HfSi (P63/mmc), (10-10) surface, 12.9 Å film by WC -> work function 4.55 eV
S<sub>2</sub>Te<sub>6</sub>Ti<sub>3</sub>W, 2D form by revPBE (remark: doubtful) -> work function 4.77 eV
tetragonal IrZr<sub>2</sub> (I4/mcm), (101) facet, 4.3 Å film by r2SCAN -> work function 3.65 eV
SnCSi6 (R3m), (11-20) surface, 11.2 Å film by PBEsol -> work function 4.24 eV
hexagonal Sn<sub>2</sub>W (P6<sub>2</sub>22), (0001) facet, 12.5 Å film by PBE -> work function 4.19 eV
cubic Al (Fm-3m), (001) facet, 4.0 Å film by LDA -> work function 4.48 eV [experiment: work function 4.41 eV (fcc, (001) face)]
Ga<sub>8</sub>PtZn, (010)-oriented film, about 12 Å thick (on the ordered crystal's own axes), with Ge for the outermost Ga by PW91 -> work function 4.68 eV
monoclinic PbSiSn<sub>2</sub> (P2<sub>1</sub>/m), (010) facet, 8.9 Å film by r²SCAN+SOC -> work function 4.55 eV
C40 Si<sub>2</sub>Ta, (0001) facet, 10.9 Å film by r²SCAN+rVV10 -> work function 4.23 eV [experiment: Si2Ta (P6222): work function 4.71 eV (298 K)]
orthorhombic TaW (Cmmm), (010) facet, 6.9 Å film by WC -> work function 4.90 eV
trigonal C<sub>3</sub>Ta<sub>2</sub>Zr (P-3m1), (11-20) facet, 9.6 Å film by r²SCAN+SOC -> work function 3.63 eV
tetragonal AgTh<sub>2</sub> (I4/mcm), (101) facet, 4.5 Å film by PBEsol -> work function 3.40 eV
monoclinic HfTaTe<sub>4</sub> (P2/m), 2D form, 4 layers by LDA -> work function 4.79 eV
Ru2GeSi, (100) film, about 10 Å thick, with Pd for the outermost Ge by HSEsol -> work function 4.57 eV
cubic Au (Fm-3m), (001) facet, 6.2 Å film by r2SCAN -> work function 5.13 eV [experiment: work function 5.47 eV (fcc, single crystal, (001) face)]
η-AuSn<sub>4</sub> (Ccce), (010) facet, 11.8 Å film by optB88-vdW -> work function 4.23 eV
cubic IrNbTa<sub>2</sub> (Fm-3m), (110) facet, 9.0 Å film by PBEsol -> work function 4.70 eV
CoPtSi4 (R-3m), (11-20) surface, 5.8 Å film by PBE -> work function 4.87 eV
orthorhombic N<sub>5</sub>Nb<sub>3</sub>V<sub>2</sub> (Amm2), (010) facet, 7.1 Å film by PBEsol -> work function 4.07 eV
trigonal Mo<sub>2</sub>Nb (P-3m1), (10-10) facet, 7.7 Å film by PBEsol -> work function 4.12 eV
Th2S3-type Ti2O3 (Pnma), (100) surface, 7.8 Å film by PBE -> work function 4.44 eV [experiment: Ti2O3 (R-3c): work function 3.9 eV (single crystal, (10-12) face, UHV cleaved)]
orthorhombic AuLa (Cmcm), (010) facet, 22.7 Å film by LDA -> work function 2.97 eV
hexagonal Al<sub>5</sub>Mo (P6<sub>3</sub>22), (10-10) facet, 8.5 Å film by PBEsol -> work function 4.15 eV
Ni2ZnGa (P4/mmm), (110) surface, 10.1 Å film by PBEsol -> work function 4.85 eV